initially bare Si0.5Ge0.5(100), with buckled dimers (p(2×2)), after adsorbing 9.8 Br per nm², cell area 1.23 nm² / RPBE//r2SCAN+rVV10 (remark: a rebuilt layer, which a real surface needn't reach; one random arrangement of the alloy; r2SCAN+rVV10 missed its lab check on level shifts) / change in vacuum level on surface modification, aligned to the potential in the slab interior: 0.19 eV
initially clean m-HfO$_2$($\bar{1}$11) with an adsorbed HF density of 6.9 × 10¹⁴ cm⁻², cell area 1.31 nm² / rev-vdW-DF2//r2SCAN+rVV10 (remark: a rebuilt layer, which a real surface needn't reach) / change in vacuum level on surface modification, aligned to the potential in the slab interior: 0.35 eV
initially bare bixbyite-type In$_2$O$_3$(111) after O → 2 F exchange at 3.4 O sites per nm², cell area 1.78 nm² / RPBE//r2SCAN+rVV10 (remark: a rebuilt layer, which a real surface needn't reach) / change in vacuum level on surface modification, aligned to the potential in the slab interior: 0.62 eV
HCl-adsorbed InP(110) (surface density 4.1 HCl nm⁻², no preadsorbed species), cell area 1.47 nm² / rev-vdW-DF2//r2SCAN+rVV10 (remark: r2SCAN+rVV10 missed its lab check on level shifts) / change in vacuum level on surface modification, aligned to the potential in the slab interior: 1.19 eV
initially bare α-Al2O3(0001), after adsorbing 5.1 HF per nm², 1.37 nm² cell / rev-vdW-DF2//r2SCAN+rVV10 (remark: a rebuilt layer, which a real surface needn't reach) / change in vacuum level on surface modification, aligned to the potential in the slab interior: 1.70 eV
Si(110), each top Si atom capped by one H, after adsorption of 6.4 H nm⁻², cell area 1.25 nm² / RPBE//r2SCAN+rVV10 (remark: a rebuilt layer, which a real surface needn't reach; r2SCAN+rVV10 missed its lab check on level shifts) / change in vacuum level on surface modification, aligned to the potential in the slab interior: 0.05 eV
rutile TiO$_2$ with 3.5 substitutions per nm² (2 Cl for one O) on its originally clean (110) facet, cell area 1.15 nm² / RPBE//r2SCAN+rVV10 (remark: sensitive to the slab's thickness) / change in vacuum level on surface modification, aligned to the potential in the slab interior: 1.11 eV
α-quartz SiO$_2$(0001) surface bearing 9.7 geminal silanols per nm², with 0.7 OH per nm² then replaced by Cl, cell area 1.44 nm² / r2SCAN+rVV10 / change in vacuum level on surface modification, aligned to the potential in the slab interior: -0.01 eV
amorphous InGaZnO$_4$ with 6.0 S-for-O substitutions per nm² on its originally clean surface, cell area 1.16 nm² / rev-vdW-DF2//r2SCAN+rVV10 (remark: a rebuilt layer, which a real surface needn't reach; one patch of a glass that a learned potential made) / change in vacuum level on surface modification, aligned to the potential in the slab interior: -0.16 eV
AlN(10-10), with one NH2 on each top Al and one H on each top N, after adsorbing 6.5 HF per nm², cell area 0.93 nm² / RPBE//r2SCAN+rVV10 / change in vacuum level on surface modification, aligned to the potential in the slab interior: 0.01 eV
a rearranged form of bare β-Si3N4(0001), after replacing 1.3 N per nm² by 3 F each, 1.50 nm² cell / HSE06//r2SCAN+rVV10 (remark: a rebuilt layer, which a real surface needn't reach) / change in vacuum level on surface modification, aligned to the potential in the slab interior: 0.56 eV
hydroxylated β-Ga$_2$O$_3$(010) (initially 5.8 terminal and 5.8 bridging OH/nm²) with 5.8 OH/nm² replaced by Cl, cell area 1.37 nm² / r2SCAN+rVV10 / change in vacuum level on surface modification, aligned to the potential in the slab interior: 1.36 eV
hydroxylated monoclinic ZrO$_2$ ($\bar{1}$11) slab, 4.5 bridging OH per nm², 4.5 OH per nm² replaced by Cl, cell area 1.33 nm² / HSE06//r2SCAN+rVV10 / change in vacuum level on surface modification, aligned to the potential in the slab interior: 1.60 eV
fluorinated wurtzite ZnO(0001) (5.6 bridging F/nm²) after substitution of 0.9 O/nm² by 2 F each, cell area 1.08 nm² / rev-vdW-DF2//r2SCAN+rVV10 (remark: a rebuilt layer, which a real surface needn't reach; the polar slab has an unscreened field) / change in vacuum level on surface modification, aligned to the potential in the slab interior: 0.17 eV
initially clean Ge(100)-p(2×2) with buckled dimers after adsorption of 6.3 F atoms per nm², cell area 1.28 nm² / HSE06//r2SCAN+rVV10 (remark: r2SCAN+rVV10 missed its lab check on level shifts) / change in vacuum level on surface modification, aligned to the potential in the slab interior: 2.40 eV
1L MoS$_2$, chlorine-for-sulfur substitution, 8.6 atoms/nm², cell area 1.40 nm² / HSE06//r2SCAN+rVV10 (remark: a rebuilt layer, which a real surface needn't reach) / change in vacuum level on surface modification, aligned to the potential in the slab interior: -0.92 eV